1. melt-quenched amorphous InGaZnO4 (quench rate 270 K/ps), O atom (bonded to 3 Ga; 3.06 Å from the defect) at an O vacancy holding one H (charge -1; as H on metal; the missing O was bonded to 2 In and 1 Ga; nearest metals Ga at 1.6 Å, In at 2.1 Å, In at 2.7 Å, Ga at 3.5 Å and Ga at 3.6 Å): LAK on r2SCAN geometries (remark: such values missed their lab check; a learned potential made the glass; it may ionize in a larger cell; metals trap two of the electrons, and in HSE06 such forms are almost never as stable as charge +1) ¹⁷O quadrupolar coupling constant C_Q 6.54 MHz